Calculated properties

amorphous indium-gallium oxide (2:1 In:Ga), O atom (bonded to 2 In and 1 Ga; 3.98 Å from the defect) at an O vacancy (charge +2; the missing O was bonded to 2 In and 1 Ga; nearest metals In at 2.0 Å, In at 2.1 Å, Ga at 2.4 Å, In at 2.9 Å and Ga at 3.4 Å) | LAK on r²SCAN geometries (remark: such values missed their lab check; a learned potential made the glass; includes a lasting rearrangement of the glass) | oxygen-17 quadrupolar coupling C_Q 5.65 MHz
amorphous In-Ga-Zn oxide (In:Ga:Zn = 2:3:1), O atom (bonded to 4 In; 2.50 Å from the defect) at an O vacancy with one H 6.0 Å away (charge -1; as H on metal; the missing O was bonded to 1 In and 2 Ga; the metals nearest to the vacant site are In at 2.0 Å, Zn at 2.3 Å, Ga at 2.5 Å, Ga at 3.0 Å and In at 3.1 Å) | HSE06 on r²SCAN geometries (remark: such values missed their lab check; a learned potential made the glass; it may ionize in a larger cell; metals trap two of the electrons, and in HSE06 such forms are almost never as stable as charge +1) | oxygen-17 quadrupolar coupling C_Q 2.12 MHz
amorphous-phase In$_2$O$_3$, O atom (bonded to 3 In; to 4 In without the defect; 2.86 Å from the defect) at an O vacancy holding two H (charge 0; as two H on metals; the missing O was bonded to 4 In; nearest metals In at 2.1 Å, In at 2.2 Å, In at 2.4 Å, In at 2.9 Å and In at 3.9 Å) | LAK on r²SCAN geometries (remark: such values missed their lab check; a learned potential made the glass) | oxygen-17 quadrupolar coupling C_Q -2.23 MHz
amorphous multicomponent oxide with In, Ga and Zn cations in a mole ratio of 1:3:6, O atom (bonded to 2 In and 1 Ga; 3.69 Å from the defect) at two interstitial H from a split H2 (charge 0; as one H on metal and a hydroxyl; the metals nearest to either H are Zn at 1.7 Å, Zn at 1.8 Å, Ga at 2.3 Å, Zn at 2.5 Å and In at 2.7 Å) | HSE06 on r²SCAN geometries (remark: such values missed their lab check; a learned potential made the glass) | oxygen-17 quadrupolar coupling C_Q 2.66 MHz